According to r2SCAN+rVV10//rev-vdW-DF2, Al(CH3)2Cl adsorbed on Br-precovered (8.6 nm⁻²) Al-terminated Al3Ti(110) (surface cell area 1.4 nm²) (remark: the same calculation in rev-vdW-DF2 missed its lab check on clean surfaces; the surface itself rearranges; the layer rearranges into a lower form than its reference; an adsorbate has partly split; an adsorbed state may be short-lived; may include a further rebuilding of the surface; it binds differently on the clean surface) has a change in adsorption energy relative to the clean surface (positive = weaker binding) of 0.80 eV.
According to r2SCAN+rVV10, wurtzite Al0.75Sc0.25N:Si with 6.25% cation-site substitution and 2.08% of cation sites vacant for charge compensation ((0001) film, +3% biaxial strain, Al32Sc12Si3N48 SQS cell, homogeneous polarization switching via the h-BN-like structure) (remark: this method missed its lab check; real films switch at far lower fields) has an E_c,int from the path's maximum slope, forward direction of 14.6 MV/cm and an intrinsic coercive field from max. dE/dP along the path, backward switching of 15.1 MV/cm.